First-principles data

diamond cubic silicon [Fd$\bar{3}$m, no. 227], interstitial Pt atom, charge +1, spin 1/2, about C2h symmetry, nucleus: Si with 4 Si at 2.32 to 2.37 Å, 3.91 Å from the atom with the most spin, mean of 4 alike / PBEsol on HSE06 geometries (remark: probably depends on the cell's size; the isotropic part lacks core polarization) / isotropic ²⁹Si hyperfine coupling a: -0.99 MHz / axial ²⁹Si hyperfine coupling b (A∥ = a + 2b): -1.76 MHz